DFT results

V2TaWGe8 (P-1) / PET-MAD-S 1.6 (machine-learned potential) / formation energy per atom: 0.0 eV atom⁻¹
Mg4AuGa (I422) / DFT-PBEsol / bulk modulus B_0: 58 GPa